First-principles data

1. trigonal Ir1 O6 Pb1 Pd1 in P-31c, trigonal: DFT-r2SCAN hole effective mass mh* in the (001) plane 1.1 m0, hole effective mass along [001] 0.23 m0
2. monoclinic Ag2 Cl6 Cu1 Na2 in C2/m, monoclinic: DFT-HSE06 theoretical VBM–CBM gap 1.70 eV